Computed values

We ran optB88-vdW//rev-vdW-DF2 on the dissociation of MoOCl4* into MoOCl3* and Cl* on the Si-terminated (112) surface of tetragonal MoSi2 precovered with 6.5 Cl atoms/nm² (1.24 nm² surface supercell) (remark: the same calculation in rev-vdW-DF2 missed its lab check on clean surfaces' barriers; the saddle has no imaginary mode on a rigid slab; the surface itself rearranges; the layer rearranges into a higher form than its reference, and a lower one may exist; may include a further rebuilding of the surface; it binds differently on the clean surface) and found that its TS energy shift, covered minus clean surface, gas-referenced is 2.31 eV.
We ran rev-vdW-DF2 on the surface reaction Mo((CH3)3CN)2Cl2(a) → Mo((CH3)3CN)2Cl(a) + Cl(a) on Mo(110) with a preadsorbed Si density of 11.4 nm⁻² (1.75 nm² surface supercell) (remark: this method missed its lab check on clean surfaces' barriers; the surface itself rearranges; the clean surface's value is doubtful) and found that its TS energy shift, covered minus clean surface, gas-referenced is 3.19 eV.
When the reaction Ir(MeCp)(chd)* + O* → Ir(cyclo[C(CH2)CHCHCHCH])(chd)* + OH* on Ir(211) precovered with 7.7 O per nm² (1.82 nm² cell, chd: 1,3-cyclohexadiene) is calculated with optB88-vdW//rev-vdW-DF2 (remark: the same calculation in rev-vdW-DF2 missed its lab check on clean surfaces' barriers; the barrier may be too low, as DFT didn't follow the whole path; it binds differently on the clean surface; the clean surface's cell may differ in width), the TS energy shift, covered minus clean surface, gas-referenced is 2.20 eV.
We ran optB88-vdW//rev-vdW-DF2 on CH3OH* → CH3* + OH* on rhodium(211) with a preadsorbed acac layer of 1.7 acac per nm² (1.78 nm² cell, acac: acetylacetonate) (remark: the same calculation in rev-vdW-DF2 missed its lab check on clean surfaces' barriers; the clean surface's cell may differ in width) and found that its TS energy shift, covered minus clean surface, gas-referenced is 0.04 eV.